First-principles data

Ag$_2$PSe$_4$ in Cmcm, No. 63 by r²SCAN -> colour CIELAB (L*) 56, colour CIELAB (a*) -3, colour CIELAB (b*) -8, colour CIELAB (C*) 9
Ti$_4$AgC$_3$ in P6$_3$/mmc, No. 194 by r²SCAN -> colour CIELAB (L*) 74, colour CIELAB (a*) 3, colour CIELAB (b*) 2, colour CIELAB (C*) 4
Ta$_5$Nb$_6$Mo in Cmmm, No. 65 by r²SCAN -> colour CIELAB (L*) 77, colour CIELAB (a*) 1, colour CIELAB (b*) -2, colour CIELAB (C*) 2
ScHfZr$_2$As$_4$ in P2/m, No. 10 by r²SCAN -> colour CIELAB (L*) 67, colour CIELAB (a*) 0.00, colour CIELAB (b*) -2, colour CIELAB (C*) 2
ordered TaW$_{0.2}$Mo$_{0.8}$ in P4/mmm, No. 123 by r²SCAN -> colour CIELAB (L*) 76, colour CIELAB (a*) 3, colour CIELAB (b*) 1, colour CIELAB (C*) 3
Mn$_2$Au in I4/mmm, No. 139 by r²SCAN -> colour CIELAB (L*) 74, colour CIELAB (a*) -1, colour CIELAB (b*) 5, colour CIELAB (C*) 5
La$_3$YNi$_4$ in Pmm2, No. 25 by r²SCAN -> colour CIELAB (L*) 80, colour CIELAB (a*) -1, colour CIELAB (b*) 2, colour CIELAB (C*) 2
CrAl4 in I4/m by r²SCAN -> colour CIELAB (L*) 83, colour CIELAB (a*) 4, colour CIELAB (b*) 0.00, colour CIELAB (C*) 4
YCu$_6$Ga$_6$ in Immm, No. 71 by r²SCAN -> colour CIELAB (L*) 82, colour CIELAB (a*) 0.00, colour CIELAB (b*) -2, colour CIELAB (C*) 2
Y2ScCSb in P4/mmm by r²SCAN -> colour CIELAB (L*) 64, colour CIELAB (a*) 5, colour CIELAB (b*) 3, colour CIELAB (C*) 6
Nb$_2$CoPt in P4/mmm, No. 123 by r²SCAN -> colour CIELAB (L*) 82, colour CIELAB (a*) -2, colour CIELAB (b*) 3, colour CIELAB (C*) 4
BiNbSe$_2$ in R$\bar{3}$m, No. 166 by r²SCAN -> colour CIELAB (L*) 77, colour CIELAB (a*) 2, colour CIELAB (b*) 6, colour CIELAB (C*) 7
NiAuIn2 in Imm2 by r²SCAN -> colour CIELAB (L*) 80, colour CIELAB (a*) -2, colour CIELAB (b*) 3, colour CIELAB (C*) 3
YZr$_2$Zn$_6$ in P6/mmm, No. 191 by r²SCAN -> colour CIELAB (L*) 74, colour CIELAB (a*) 1, colour CIELAB (b*) 9, colour CIELAB (C*) 9
Ba$_2$MgAg$_3$Sb$_4$ in P$\bar{4}$m2, No. 115 by r2SCAN+rVV10 -> colour CIELAB (L*) 70, colour CIELAB (a*) -2, colour CIELAB (b*) -5, colour CIELAB (C*) 6
Pd2PtAg in R-3m by r²SCAN -> colour CIELAB (L*) 84, colour CIELAB (a*) 2, colour CIELAB (b*) 2, colour CIELAB (C*) 3
Mn$_3$SnN antiperovskite by r²SCAN -> colour CIELAB (L*) 76, colour CIELAB (a*) 1, colour CIELAB (b*) 9, colour CIELAB (C*) 9
ScTiGa$_2$ in P4/mmm, No. 123 by r²SCAN -> colour CIELAB (L*) 74, colour CIELAB (a*) 1, colour CIELAB (b*) -3, colour CIELAB (C*) 3
L10 FePd by r²SCAN -> colour CIELAB (L*) 82, colour CIELAB (a*) 1, colour CIELAB (b*) 4, colour CIELAB (C*) 4
C15 TiCo$_2$ by r²SCAN -> colour CIELAB (L*) 79, colour CIELAB (a*) 5, colour CIELAB (b*) -2, colour CIELAB (C*) 6
AcIrSbO in P4/nmm, No. 129 by r²SCAN -> colour CIELAB (L*) 67, colour CIELAB (a*) -3, colour CIELAB (b*) 12, colour CIELAB (C*) 13
ZrTa$_2$Nb$_3$ in P4/mmm, No. 123 by r²SCAN -> colour CIELAB (L*) 77, colour CIELAB (a*) 7, colour CIELAB (b*) 3, colour CIELAB (C*) 8
CoPd3Te8 in C2/m by r2SCAN+rVV10 -> colour CIELAB (L*) 86, colour CIELAB (a*) 0.00, colour CIELAB (b*) 3, colour CIELAB (C*) 3
Y$_2$PtAl$_3$ in R$\bar{3}$m, No. 166 by r²SCAN -> colour CIELAB (L*) 80, colour CIELAB (a*) 0.00, colour CIELAB (b*) 8, colour CIELAB (C*) 8